{"compound": "orthorhombic Ca4Zr4O11", "space_group": "Amm2", "method": "MACE-MPA-0 (machine-learned potential)", "lowest zone-center optical phonon frequency (negative if imaginary) [cm^-1]": 76.31}
{"compound": "rhombohedral C12H12CrO6", "space_group": "R3", "system": "under 1.5 GPa", "method": "r²SCAN+D3(BJ)", "lowest zone-center optical phonon frequency (negative if imaginary) [cm^-1]": 83.55}
{"compound": "MgGa6Al", "space_group": "P4/mmm", "method": "PET-OMat-S (machine-learned potential)", "lowest zone-center optical phonon frequency (negative if imaginary) [cm^-1]": 43.54}
{"compound": "Hf6CuTe2", "space_group": "P-62m", "method": "PET-MAD-S 1.6 (machine-learned potential)", "lowest zone-center optical phonon frequency (negative if imaginary) [cm^-1]": 76.64}
{"compound": "tetragonal Ba2Fe2O5", "space_group": "P4/mmm", "method": "GGA-PBEsol", "remark": "not the ground state; doubtful", "lowest zone-center optical phonon frequency (negative if imaginary) [cm^-1]": 99.68}
{"compound": "orthorhombic Sr2PdPtAu2Al4", "space_group": "Amm2", "method": "PET-OMat-S (machine-learned potential)", "lowest zone-center optical phonon frequency (negative if imaginary) [cm^-1]": 55.57}
{"compound": "monoclinic CoNb2O6", "space_group": "C2/m", "method": "GGA-PBEsol", "lowest zone-center optical phonon frequency (negative if imaginary) [cm^-1]": -82.68}
{"compound": "Ag2CuSiSe4", "space_group": "I-42m", "method": "GGA-PBEsol", "lowest zone-center optical phonon frequency (negative if imaginary) [cm^-1]": 31.64}